Q: What does DFT (PBEsol) give for ordered InBr0.25Cl0.75 in Cm, No. 8?
A: The average distance from Cl to its 5 nearest neighbors is 3.075 Å and the average distance from Br to its 5 nearest neighbors is 3.100 Å.